Calculated properties

r2SCAN predicts that CdHf$_{2}$C [P6$_{3}$/mmc] has a density of 11.41 g/cm³, an energy above competing phases of 17 meV/atom, a cohesive energy of 6.03 eV/atom and a states at Fermi level of 0.38 per eV per atom.
the RPA on the rivals' mixture (on r2SCAN's orbitals) gives SnAuTe [P2$_{1}$3] an energy above the rivals' mixture by the RPA of 13 meV per atom.
r2SCAN predicts that Sc$_{2}$Ba$_{3}$F$_{12}$ [P4/mbm] has a bulk modulus of 67 GPa.
r2SCAN gives the (110) facet of K$_{6}$O [I4/mmm] a work function of 2.15 eV.
Boltzmann equation in PET-MAD, on a structure that the potential relaxed and DFT didn't gives GeSiO$_{4}$ [Cmmm] (temperature: 300) a share of the lattice thermal conductivity that is tunnelling between modes at 300 K by the Boltzmann equation in a learned potential of 0.60 %, a share of the heat-carrying phonons' scattering that is by four-phonon collisions at 300 K by the Boltzmann equation in a learned potential of 2.2 %, a free path beyond which half of the heat is carried at 300 K by the Boltzmann equation in a learned potential of 59.5 nm, a lattice thermal conductivity along a at 300 K by the Boltzmann equation in a learned potential of 36.60 W/(m K), a lattice thermal conductivity along b at 300 K by the Boltzmann equation in a learned potential of 47.98 W/(m K) and a lattice thermal conductivity along c at 300 K by the Boltzmann equation in a learned potential of 63.33 W/(m K).
r2SCAN predicts that Hf$_{2}$CPo [P6$_{3}$/mmc] has a volume of 18.4 Å³ per atom.
r2SCAN predicts that Ga$_{2}$Bi$_{5}$O$_{5}$F$_{6}$ [P4/mmm] has a density of 8.27 g/cm³, an energy above competing phases of 164 meV/atom, a cohesive energy of 3.85 eV/atom and a states at Fermi level of 0.04 per eV per atom.
r2SCAN gives CrB-type VB [Cmcm] a magnetic moment of 0.00 μB per atom.
HSE06 predicts that Mo$_{2}$Zn$_{2}$Li$_{2}$O$_{9}$ [P-3c1] has a formation energy of -1.84 eV per atom.
PBEsol predicts that Cd$_{3}$Au$_{4}$Ta$_{3}$ [P4/mmm] has a bulk modulus of 143 GPa.
AMSET without the carriers' screening of phonons (r2SCAN's bands fitted to HSE06's, with spin-orbit coupling) gives In3AsSe6 [P-1] a share of polar phonons in the pure crystal's scattering of electrons at 600 K of 98 %, a ratio of the best axis's peak power factor with electrons at 600 K by AMSET to the worst axis's at that doping of 2.5, a peak power factor with electrons at 600 K by AMSET along the best axis of 10.2 μW/(cm K²), a conductivity with 10¹⁹ electrons per cm³ at 600 K by AMSET of 48 S/cm and a mobility with 10¹⁹ electrons per cm³ at 600 K by AMSET of 30 cm²/(V s).
HSE06, with r2SCAN's spin-orbit correction predicts that spinel magnesium indium oxide [Fd-3m] (wavelength: 266, thickness: 1200, diameter: 40, bias: 3, gap: HSE06, bands: semilocal) has a calculated band gap in the photodiode of 3.54 eV.
r2SCAN, from the optical spectrum predicts that SnIn$_{12}$Ag$_{5}$ [I422] has a plasma energy of the free electrons of 5.94 eV.
r2SCAN gives the (11-4) surface of Rb3Au3Zn4 [P21/m] a work function of 2.65 eV.
G0W0@r2SCAN gives Be$_{2}$MgS$_{3}$ [Cc] a calculated least direct gap by G0W0 with spin-orbit coupling of 5.20 eV and a calculated excess of the least direct gap over the band gap by G0W0 with spin-orbit coupling of 0.28 eV.
r2SCAN gives the (001) facet of BiTl [P2$_{1}$/m] a work function of 3.60 eV.